DFT-r2SCAN predicts that KNiRuF6 in P1 has an atomic volume of 15.5 Å3/atom. r²SCAN+rVV10 predicts that Bi2HgTe3 in P-3m1 has an atomic volume of 33.1 Å3/atom. DFT-PBE gives Ce3BeSi5 in P-62m an atomic volume of 19.3 Å3/atom. DFT-r2SCAN gives Cs4Pb4Sn5 in I4mm an atomic volume of 46.9 Å3/atom. DFT-r2SCAN predicts that CaPd2Br6 in P-31c has an atomic volume of 26.5 Å3/atom. r²SCAN+U+rVV10 predicts that SrFeScO4 in P21/m has an atomic volume of 13.6 Å3/atom. DFT-r2SCAN predicts that cubic double perovskite Cs2BiCuBr6 (treated as non-magnetic) has an atomic volume of 33.8 Å3/atom. DFT-PBE predicts that Ta10V2O7 in Cmmm has an atomic volume of 13.4 Å3/atom.